First-principles data

Within r2SCAN, the (10-17) surface plane of Sc4Te2Se (space group R-3m, #166) (remark: on (10−17), with the saddle 0.07 eV below the gas) is found to have a dissociative adsorption barrier of gas-phase H2 (r2SCAN) of 0 eV.
The (102) surface plane of CdSiAsP (space group I212121, #24) was studied in r2SCAN+rVV10, where its surface energy γ equals 0.9 J/m².
The (101) surface plane of Zn3Mo2O9 (space group P21/m, #11) was studied in band alignment (HSE06, as a correction to r2SCAN) (remark: about 1.2 eV less on a face of like energy), where its HSE06 CBO vs. GaN equals -0.07 eV and its lower of the electron and hole barriers from GaN (HSE06, most stable facet) equals -0.07 eV.
The neutral v_V defect in CuV2O6 (copper(II) metavanadate) (space group P-1, #2) was studied in r2SCAN+U, where its net magnetic moment of the vacancy supercell relative to the pristine supercell equals 1 Bohr magnetons.
Y3C2 (space group P-3m1) was studied in r2SCAN, where its γ (most stable face and termination) equals 0.56 J/m² and its Φ (lowest-energy face, lowest-energy termination) equals 3.59 eV.
Mg15HgTa8N24 (space group P1, #1) was studied in r2SCANh, where its formation enthalpy equals -1.2 eV per atom.
Within r2SCAN+rVV10, AuSbTe (space group C2/c) is found to have a G-modulus of 25 GPa and a Young's modulus E of 62 GPa.
Within r2SCAN, the (0001) surface of MgSb2O6 (space group P-31m) (remark: may be polar) is found to have a surface energy γ of 2.0 J/m².
Within r2SCAN+rVV10, Ca2Ga3Si (space group Pmm2, #25) is found to have a ρ_calc of 4.01 g/cm³, a formation energy with respect to competing phases of 3 meV atom⁻¹, an E_coh per atom of 3.64 eV per atom and an electronic density of states at the Fermi level N(EF) of 0.26 per eV per atom.
Within r2SCAN+rVV10, ordered InTe0.5Se0.5 (space group P-6m2, #187) is found to have a volume per atom of 32 Å³/atom.
Within r2SCAN, BiPdS (space group P213, #198) is found to have a compression modulus of 91 GPa.
Within r2SCAN, the (21-31) surface plane of ThRhAl (space group P-62m, #189) is found to have a surface energy γ of 1.5 J/m².
Within r2SCAN+rVV10, the neutral V_Te defect in LiIn5Te8 (space group P-42m, #111) (Te-rich) is found to have a defect formation enthalpy ΔHf of 1.6 eV.
MnPd5Sb (space group P4/mmm) was studied in r2SCAN, where its net magnetic moment μ equals 0.7 μB/atom.
Within r2SCAN, Fe13Ni3 (space group Amm2, #38) is found to have a crystal elongation from the Wulff construction of 1.01, a flatness of the Wulff construction of 1.01, a fraction of the Wulff shape covered by the predominant {hkl} family of 27 %, an area-weighted mean surface energy from the Wulff construction of 2.501 J/m², an energy of formation of a 5 nm nanocrystal of 0.183 eV per atom and a degree of sphericity of the equilibrium crystal habit of 0.97.
Within r2SCAN, the (110) surface plane of Cd2SiS4 (space group I-4, #82) is found to have an IP of 6.7 eV.
Within r2SCAN+rVV10, the (112) surface plane of Th2In (space group I4/mcm, #140) is found to have a work function Φ of 3.5 eV.
Within r2SCAN+rVV10, ZrCu5 (space group F-43m, #216) is found to have a formation enthalpy of -0.1 eV per atom.
Within r2SCAN+U ΔSCF, scaled to measurement, Sr2GaTaO6 (strontium gallium tantalate) (space group I4/m, #87) is found to have a predicted lowest Ce³⁺ 4f → 5d excitation energy of 3.98 eV.
The (01-12) surface plane of Bi2MgSnO6 (space group R3, #146) was studied in r2SCAN, where its surface energy γ equals 0.8 J/m².
Ni7SnP2 (space group I4/mmm, #139) was studied in r2SCAN, where its formation enthalpy equals -0.4 eV per atom.
Within r2SCAN+U, the (121) surface plane of perovskite GdVO3 is found to have a NH3 adsorption energy at a metal or metalloid cation site of -1.34 eV.
α-PdBi2 was studied in PBEsol, where its formation enthalpy equals -0.3 eV per atom.
Within r2SCAN, Fe3ZnB2 (space group C2/m) (remark: the magnetic order is undecided) is found to have a net magnetic moment μ of 0.0 μB/atom.
Within r2SCAN, the neutral V_O defect in calcite-type indium orthoborate (space group R-3c, #167) is found to have a net magnetic moment of the vacancy supercell relative to the pristine supercell of 0.00 Bohr magnetons.
Within r2SCAN, Ca2Pt2Si (space group C2/c, #15) is found to have a G-modulus of 41 GPa and a Young's modulus E of 107 GPa.
Within r2SCAN+rVV10, LaCu4Zn2 (space group Pnma, #62) is found to have a G-modulus of 34 GPa and a Young's modulus E of 92 GPa.
Within r2SCAN, the (001) surface plane of MgPd2Al (space group P4/mmm, #123) is found to have a work function Φ of 3.3 eV.
The (11-2) surface plane of Nd5Co2O12 (space group C2/m, #12) was studied in r2SCAN, where its work function Φ equals 5.2 eV.
BaCaSi (space group Pnma) (temperature: 300, carriers: electrons, doping: 19) was studied in r2SCAN, where its electron drift mobility along the second-best axis at room temperature from AMSET equals 86 cm²/(V s), its Fröhlich scattering fraction for electrons in the impurity-free crystal at room temperature equals 97 %, its Fröhlich scattering rate for electrons in the pristine material at room temperature equals 43.3 per ps, its AMSET carrier mobility at an n-type doping level of 10¹⁹ cm⁻³ and T = 300 K equals 157 cm²/(V s), its σ (AMSET, ne = 10¹⁹ cm⁻³, T = 300 K) equals 252 S/cm and its AMSET-calculated best-axis power factor (PF) at room temperature, maximized over electron concentration equals 12.3 μW/(cm K²).
Within r2SCANh, Ag4CrIr3(SO4)8 (space group P-1, #2) (remark: the magnetic order is undecided) is found to have a net magnetic moment μ of 0.1 μB/atom.
The (001) surface plane of SrRu2As2 (space group I4/mmm, #139) was studied in r2SCAN, where its surface energy γ equals 0.7 J/m².